Computed values

r2SCAN+rVV10 run on S2SeZn3 in Cc finished: density = 4.62 g cm⁻³, decomposition energy (negative if stable) = 6 meV per atom, cohesive energy = 3.22 eV atom⁻¹
r2SCAN+U run on NbO8V3 in P2/m finished: density = 4.92 g cm⁻³, decomposition energy (negative if stable) = 7 meV per atom
DFT-r2SCAN run on Ru2O5 in C2/c finished: density = 6.33 g cm⁻³, decomposition energy (negative if stable) = -4 meV per atom, cohesive energy = 4.86 eV atom⁻¹, density of states at the Fermi energy = 0.05 per eV per atom
DFT-r2SCAN run on rock-salt LaO in Fm-3m finished: density = 7.54 g cm⁻³, decomposition energy (negative if stable) = 13 meV per atom, cohesive energy = 6.44 eV atom⁻¹, density of states at the Fermi energy = 0.52 per eV per atom
r2SCAN+U run on Mn2O3 (manganese sesquioxide) in Pbca finished: density = 4.94 g cm⁻³, decomposition energy (negative if stable) = -12 meV per atom; vs expt.: density = 4.89 g/cm³ (α, 298 K)
r2SCAN+U run on CsMgFeF6 in Imma finished: density = 3.91 g cm⁻³, decomposition energy (negative if stable) = -19 meV per atom
r2SCAN+U run on langasite-type Mn3O14P2Pb3Te finished: density = 5.91 g cm⁻³, decomposition energy (negative if stable) = 5 meV per atom; vs expt.: Mn3O14P2Pb3Te (trigonal): density = 6.029 g/cm³ (calculated from X-ray cell)
DFT-r2SCAN run on half-Heusler PdSbSc finished: density = 7.11 g cm⁻³, cohesive energy = 4.70 eV atom⁻¹
r2SCAN+rVV10 run on AgHg2InSe4 in Cm finished: density = 6.93 g cm⁻³, decomposition energy (negative if stable) = 29 meV per atom, cohesive energy = 2.61 eV atom⁻¹, density of states at the Fermi energy = 0.01 per eV per atom
DFT-r2SCAN run on NaO4ScTi in Pmc21 finished: density = 3.88 g cm⁻³, decomposition energy (negative if stable) = 10 meV per atom, cohesive energy = 6.26 eV atom⁻¹
DFT-r2SCAN run on Ni (nickel), no spin finished: density = 9.40 g cm⁻³, cohesive energy = 4.51 eV atom⁻¹, density of states at the Fermi energy = 3.419 per eV per atom; vs expt.: Ni (fcc, Fm-3m): density = 8.9 g/cm³ (298 K), cohesive energy = 101 kcal/mol
DFT-r2SCAN run on Heusler MnPd2Sn finished: density = 9.84 g cm⁻³, decomposition energy (negative if stable) = -5 meV per atom, cohesive energy = 4.20 eV atom⁻¹, density of states at the Fermi energy = 0.38 per eV per atom
r2SCAN+rVV10 run on F5SbSr in Pbcm finished: density = 4.79 g cm⁻³, decomposition energy (negative if stable) = -38 meV per atom, cohesive energy = 4.62 eV atom⁻¹
DFT-r2SCAN run on BaP10Si7 in P1 finished: density = 2.87 g cm⁻³, decomposition energy (negative if stable) = -41 meV per atom, cohesive energy = 4.18 eV atom⁻¹
DFT-r2SCAN run on C5Ta2Ti4 in C2, no spin finished: density = 8.11 g cm⁻³, cohesive energy = 7.56 eV atom⁻¹, density of states at the Fermi energy = 0.349 per eV per atom
DFT-r2SCAN run on Ba3Si3Zn in Imm2 finished: density = 4.49 g cm⁻³, decomposition energy (negative if stable) = 12 meV per atom, cohesive energy = 3.57 eV atom⁻¹, density of states at the Fermi energy = 0.21 per eV per atom
DFT-r2SCAN run on Ga3Mn5 in Cmmm finished: density = 7.10 g cm⁻³, decomposition energy (negative if stable) = 25 meV per atom, cohesive energy = 3.26 eV atom⁻¹, density of states at the Fermi energy = 0.58 per eV per atom
DFT-r2SCAN run on B4C (boron carbide) in Cm finished: density = 2.54 g cm⁻³, decomposition energy (negative if stable) = -42 meV per atom, cohesive energy = 6.60 eV atom⁻¹; vs expt.: B4C (R-3m): density = 2.52 g/cm³ (pore-free); B4C (rhombohedral, R-3m): cohesive energy = 6.36 eV per atom (atomization energy from thermochemical data at 298 K)
r2SCAN+rVV10 run on BiGeTe3 in P-31m finished: density = 6.48 g cm⁻³, decomposition energy (negative if stable) = -28 meV per atom, cohesive energy = 3.01 eV atom⁻¹
DFT-r2SCAN run on perovskite O3RuY finished: density = 6.91 g cm⁻³, decomposition energy (negative if stable) = 76 meV per atom, cohesive energy = 6.23 eV atom⁻¹
DFT-PBEsol run on AlB2-type TaB2 in P6/mmm finished: density = 12.42 g cm⁻³, density of states at the Fermi energy = 0.32 per eV per atom; vs expt.: density = 12.6 g/cm³ (AlB2 type, X-ray density)
DFT-r2SCAN run on Cd2P2Sr in P-3m1 finished: density = 5.18 g cm⁻³, decomposition energy (negative if stable) = -92 meV per atom, cohesive energy = 2.89 eV atom⁻¹
DFT-r2SCAN run on A15 SbTa3 finished: density = 15.09 g cm⁻³, cohesive energy = 6.77 eV atom⁻¹, density of states at the Fermi energy = 0.298 per eV per atom
DFT-r2SCAN run on NaPbScO4 in Pmc21 finished: density = 6.32 g cm⁻³, decomposition energy (negative if stable) = 18 meV per atom, cohesive energy = 4.96 eV atom⁻¹
r2SCAN+rVV10 run on SSb2Se2 in Pnma finished: density = 5.30 g cm⁻³, decomposition energy (negative if stable) = 0 meV per atom, cohesive energy = 3.11 eV atom⁻¹
DFT-r2SCAN run on Ga3AlN4 in Pmn21 finished: density = 5.45 g cm⁻³, decomposition energy (negative if stable) = 2 meV per atom, cohesive energy = 4.80 eV atom⁻¹
r2SCAN+rVV10 run on Ga2Te3 in Cc finished: density = 5.56 g cm⁻³, decomposition energy (negative if stable) = -4 meV per atom, cohesive energy = 3.10 eV atom⁻¹; vs expt.: Ga2Te3 (F-43m): cohesive energy = 3.04 eV per atom (heats of formation); Ga2Te3 (α, F-43m): density = 5.57 g/cm³ (300 K)
r2SCAN+U run on As2FeK3O6 in P-3m1 finished: density = 3.71 g cm⁻³, decomposition energy (negative if stable) = 32 meV per atom
DFT-r2SCAN run on rock-salt strontium telluride in Fm-3m finished: density = 4.74 g cm⁻³, decomposition energy (negative if stable) = -338 meV per atom, cohesive energy = 4.07 eV atom⁻¹; vs expt.: density = 4.83 g/cm³ (rock-salt), cohesive energy = 3.42 eV per atom (heats of formation)
DFT-r2SCAN run on CaO4Pd3 in Pm-3n finished: density = 7.35 g cm⁻³, decomposition energy (negative if stable) = -103 meV per atom, cohesive energy = 4.56 eV atom⁻¹
DFT-r2SCAN run on BiTi3 in Cmcm finished: density = 7.78 g cm⁻³, decomposition energy (negative if stable) = 38 meV per atom, cohesive energy = 4.24 eV atom⁻¹, density of states at the Fermi energy = 0.89 per eV per atom
DFT-r2SCAN run on K2Se2 (potassium diselenide) in P-62m finished: density = 2.82 g cm⁻³, decomposition energy (negative if stable) = -35 meV per atom, cohesive energy = 2.81 eV atom⁻¹